1. monoclinic GeSi₂O₆ (C2), +2.4% uniaxial strain along [001], other dimensions held: GLLB-SC calculated band-gap energy 8.0 eV
2. monoclinic ZnCd₂Cl₆ (C2/m), +1.6% biaxial strain in the (010) plane, other dimensions held: HSE06@PBE calculated band-gap energy 4.9 eV
3. hexagonal close-packed palladium, started as hcp: DFT-PBEsol calculated band-gap energy 0.0 eV [measured: Pd (phase not stated): band gap = 0 eV (a metal, no gap)]
4. InAl2P3 (Imm2): HSE06@PBE calculated band-gap energy 2.2 eV